First-principles data

Calculations on aqueous [Cu(C2H3O3)(H2O)4]⁺ (octahedral, doublet, ligand bound by 1 alcohol OH and 1 carboxyl O, protonated at coordinated alcohol O; ligand, in any protonation state: glycolate) with B3LYP-D4/C-PCM with 12 explicit outer waters yield an average bond distance between Cu and the carboxyl O of the ligand of 1.946 angstrom, a mean bond length from Cu to the ligand's alcohol OH of 2.023 Å, an average Cu–OH₂ bond length of 2.232 angstrom, a count of donated hydrogen bonds to outer-sphere water of 8 and a number of hydrogen bonds accepted from outer-sphere water molecules of 4.
With B3LYP-D4/C-PCM with 12 explicit outer waters, we obtain for [Cu(C₆H₅O₇)(H₂O)₃]- in aqueous media (octahedral, doublet, ligand bound by 1 alcohol OH and 2 carboxyl O, protonated at coordinated alcohol O; ligand, in any protonation state: citrate) an average bond distance between Cu and the carboxyl O of the ligand of 1.989 angstrom, a mean bond length from Cu to the ligand's alcohol OH of 2.349 Å, an average Cu–OH₂ bond length of 2.145 angstrom, a count of donated hydrogen bonds to outer-sphere water of 6 and a number of hydrogen bonds accepted from outer-sphere water molecules of 10.